RuCuAl4 [P4/mmm], (101) surface, 10.0 Å film by DFT-r2SCAN (remark: doubtful: it includes the strain energy of another functional's geometry) => γ_surf 1.3 J/m2
rhombohedral Al2CTe(11-20) surface [R3m], thickness t = 11.0 Å by HSE06@PBE => EA 3.7 eV
Li2ClI [R-3m], (11-20) surface, 10.0 Å film by DFT-PBE => valence band maximum below the vacuum level 5.8 eV
monoclinic Hf2MoWO10 [Cm] by DFT-PBE (remark: doubtful: it includes the strain energy of another functional's geometry) => ΔE_mix vs. Pm HfWO5 and Pm HfMoO5 1.430 meV/atom
trigonal CdHgSSe(11-20) surface [P3m1], thickness t = 8.6 Å by Stillinger-Weber (force field) => γ_surf 0.7 J/m2
trigonal MgCd2Zn3O6 [P31m] by SevenNet-0 (machine-learned potential) => polycrystalline shear modulus in the Voigt-Reuss-Hill approximation 32.01 GPa, aggregate Young's modulus Y (VRH) 87.83 GPa, maximum zone-centre vibrational frequency of the computational cell 537.6 cm^-1, ΔE_mix vs. P3m1 CdZnO2 and P3m1 MgZnO2 -4.740 meV/atom, Poisson's ratio from the Hill-averaged bulk and shear moduli 0.372, polycrystalline longitudinal sound velocity 5.380 km/s
hcp Co [P63/mmc], (0001) surface, 9.9 Å film by DFT-PBE (remark: doubtful: it includes the strain energy of another functional's geometry) => γ_surf 2.1 J/m2; vs lab value: Co (β (HCP), P63/mmc): mean surface energy 2.1 J/m²
cubic Ti4Fe3Co [Im-3m] by DFT-r2SCAN (remark: doubtful) => electronic density of states near the Fermi level (within about 0.4 eV) 0.508 states/eV per atom, electron spin polarization in an energy window around EF 33.53 %, maximum site-projected spin moment 1.223 μ_B